## Sc3BN in R-3m
DFT (PBEsol) results
ρ_calc: 3.60 g/cc
energy relative to competing phases: 22 meV atom⁻¹
N(EF): 0.71 per eV per atom

## Zn₂GaPS₂ in Cmc2₁, No. 36
DFT (r2SCAN) results
formation energy from the elements: -0.78 eV atom⁻¹

## rock-salt SnTe in Fm-3m, No. 225
r2SCAN+rVV10 results
ρ_calc: 6.46 g/cc
energy relative to competing phases: -39 meV atom⁻¹
cohesive energy Ec: 3.27 eV atom⁻¹
N(EF): 0.00 per eV per atom
observed: density 6.48 g/cm³, cohesive energy 568 kJ/mol, or 2.94 eV per atom (heats of formation)

## NaMgAs in P4/nmm, No. 129
r2SCAN+rVV10 results
ρ_calc: 2.99 g/cc
energy relative to competing phases: -96 meV atom⁻¹
cohesive energy Ec: 2.79 eV atom⁻¹

## Sr3WO6 in P21/c
r2SCAN+U results
cell volume per atom: 14.3 Å3/atom

## YTiTaO6 in P312
DFT (r2SCAN) results
ρ_calc: 6.14 g/cc
cohesive energy Ec: 7.21 eV atom⁻¹

## CoIr2S4 in Fd-3m, (210) surface
r2SCAN+rVV10 results
remark: may be polar
surface energy per unit area: 1.50 J/m²

## SiTeSe(011) surface in I2₁2₁2₁, No. 24
r2SCAN+rVV10 results
surface energy per unit area: 0.56 J/m²